Calculated properties

gaseous SiH3(dmae), name: (2-dimethylaminoethoxy)silane
functional: ωB97X-D3(BJ)
widest angle at silicon between Si–H and Si–N bonds: 177 deg
H-Si-O bond angle (min.): 100 deg
widest angle at silicon between Si–H and Si–O bonds: 116 deg
N-Si-O bond angle: 77 deg